First-principles data

* Fe₈Ir (space group I4/mmm, tetragonal): r²SCAN density 9.73 g/cm³, energy above competing phases 5 meV/atom, cohesive energy 5.01 eV/atom, states at Fermi level 0.67 per eV per atom
* Ba15SrCu16O24 (space group Cm): r2SCANh calculated band gap with spin-orbit coupling 3.10 eV, density 5.04 g/cm³, energy above competing phases 29 meV/atom
* (101)-oriented Sb₃Se₄ surface (space group C2/m, monoclinic): r2SCAN+rVV10 (remark: perhaps lowered by a distortion) surface energy 0.12 J/m²
* BaCa2Sn2O7 (space group Cmc21): r²SCAN volume 13.9 Å³ per atom
* Ga₇La₂₄O₄₈Sb (space group Cm, monoclinic): GGA-PBEsol density 6.26 g/cm³, energy above competing phases 14 meV/atom
* Nb₂Ni₅Te₆ (space group P1̄, triclinic): r2SCAN+rVV10 bulk modulus 57 GPa
* HgZn3S4 (space group I-42m): the study of doping limits (r2SCAN+rVV10, against HSE06's band edges) p-type doping limit above the valence-band top -0.21 eV, n-type doping limit below the conduction-band bottom 0.29 eV, lower doping limit -0.21 eV
* (301)-oriented CuPd₆Sn₂ surface (space group P4₂/mnm, tetragonal): r²SCAN work function 4.75 eV
* Cr₂GaC (chromium gallium carbide) (space group P6₃/mmc, hexagonal), (101̄0) face: RPBE (remark: on (10−10), next to Cr and Ga) barrier to splitting gaseous N2 in RPBE 1.62 eV, barrier to splitting adsorbed N2 in RPBE 1.98 eV, transition-state energy for splitting N2 in RPBE 1.615 eV, energy of N2's fragments side by side in RPBE 0.61 eV
* Nb4MoSn2Si (space group I4/mcm), (321) surface: r²SCAN work function 4.32 eV
* AlGeO₃ (space group P3̄1m, trigonal): GGA-PBEsol density 4.18 g/cm³, energy above competing phases 14 meV/atom
* ScCu (space group Pnma): r²SCAN formation energy -0.24 eV per atom
* (001)-oriented Al₂₀Gd₁₁LuO₄₈ surface (space group F222, orthorhombic): r²SCAN (remark: may be polar) surface energy 2.09 J/m²
* (100)-oriented orthorhombic neodymium orthoferrite surface: r²SCAN (remark: 4f levels left out) semilocal electron affinity 3.92 eV, semilocal ionisation energy 5.61 eV
* Y4Ru4O13F (space group Imm2): r²SCAN volume 12.0 Å³ per atom
* NdO₆RuSr₂ (space group C2/m, monoclinic): PBE0 (remark: 4f levels left out) band gap by PBE0 3.23 eV
* CsSe₃Sn (space group P1̄, triclinic): HSE calculated least direct gap 2.20 eV, calculated band gap with spin-orbit coupling 2.06 eV
* BaIn₂Se₄ (space group Fddd, orthorhombic): r2SCAN+rVV10 shear modulus 16 GPa, Young's modulus 42 GPa
* Cs₂₄LaO₄₈Pr₇Sb₁₆ (space group P3̄m1, trigonal): r²SCAN (remark: 4f moments left out) net magnetic moment 0.00 μB per atom
* half-Heusler AuSnY: HSE calculated band gap 0.19 eV
* HfScSn (space group P4/nmm, tetragonal): LDA mean surface energy of the equilibrium shape 1.32 J/m², share of the equilibrium shape on its main form of face 40 %, flatness of the equilibrium shape 1.678, elongation of the equilibrium shape 1, sphericity of the equilibrium shape 0.87, formation energy of a 5 nm particle -0.315 eV per atom
* AgC2N3 (space group P3121), interstitial Mg: the study of a defect (r2SCAN+rVV10, against HSE06's band edges) defect's formation energy in mid-gap, under the growth that favours it 1.52 eV, interstitial's formation energy in mid-gap, from its element -1.65 eV
* Ga₄SSe₃ (space group Cm, monoclinic): r2SCAN+rVV10 shear modulus 20 GPa, Young's modulus 50 GPa
* (103̄)-oriented F₄HKOTe surface (space group P2₁, monoclinic): r2SCAN+rVV10 (remark: perhaps lowered by a distortion) surface energy 0.25 J/m²